Computed values

r²SCAN predicts that an O atom (bonded to 1 In and 2 Ga; 2.62 Å from the defect) at an O vacancy holding one H (charge -1; as H on metal; the missing O was bonded to 3 In; nearest metals In at 1.9 Å, In at 1.9 Å, In at 2.0 Å, Zn at 2.9 Å and Ga at 3.5 Å) in amorphous InGaZnO4 (cooled at 3 K/ps) (remark: such values missed their lab check; a learned potential made the glass; metals trap two of the electrons, and in HSE06 such forms are almost never as stable as charge +1; includes a lasting rearrangement of the glass) has a ¹⁷O quadrupolar coupling constant C_Q of 5.29 MHz and an asymmetry parameter of the nuclear quadrupole interaction of 0.72.